First-principles data

When orthorhombic Ni$_2$CoTa (Fmmm) is calculated with DFT (PBEsol), the mean atomic volume is 11.8 A^3/atom.
We ran RPA@r²SCAN on tetragonal AlCa$_2$O$_4$ (I4/mmm) and found that its E$_{form}$ is -2.96 eV/atom.
When hexagonal TiBe$_5$ (P6/mmm) is calculated with PET-OMAD-S (machine-learned potential), the Voigt–Reuss–Hill shear modulus is 105.3 GPa, the modulus of elasticity (Hill average) is 243.3 GPa, the C11 is 228.7 GPa, the C12 is 82.67 GPa, the C13 is 39.55 GPa and the C33 is 277.8 GPa.
We ran HSE06 hybrid DFT on orthorhombic Al$_3$GaSb$_2$Bi$_2$ (Fmm2) (-2% [010] uniaxial strain) and found that its a-axis lattice constant is 8.847 Å, its b is 8.665 Å, its cell length c is 12.63 Å, its density ρ is 5.571 g/cc, its average distance from each atom to its closest neighbor is 2.683 Å and its distance from aluminum to the closest atom in its first coordination shell is 2.668 Å.
When monoclinic NbLa$_2$KO$_6$ (C2/m) (+3% equibiaxial strain in (010)) is calculated with PET-OMat-S (machine-learned potential) (remark: without LO-TO splitting), the highest-frequency Γ mode without LO–TO splitting is 746 cm⁻¹.
When Zr8CuRuRh2 (I4/mmm) is calculated with DFT (PBEsol), the polycrystalline longitudinal elastic wave velocity v$_l$ is 5.125 km s⁻¹, the S-wave velocity of the polycrystalline material is 2.595 km s⁻¹ and the elastic Debye temperature θ$_D$ is 326.7 K.
We ran DFT (PBEsol) on orthorhombic Al$_2$Pt$_2$CoLa (Cccm) and found that its E$_{form}$ is -0.86 eV/atom.
We ran HSEsol on monoclinic Ga$_3$InNAs$_3$ (Pm) (+2% equibiaxial strain in (010)) and found that its electronic density of states near the Fermi level (within about 0.2 eV) is 0.024 states/eV per atom, its total energy per atom referenced to zero strain is 9.699 meV per atom and its average in-plane stress (tensile positive) is 3.753 GPa.